Crystal, Symmetry, Functional, Remark, Ca3SiO–Ca3CO mixing energy (Pm-3m endmembers as reference) [meV atom⁻¹]
Ca6SiCO2, Fm-3m, MS2, doubtful: it includes the strain energy of another functional's geometry, 14.26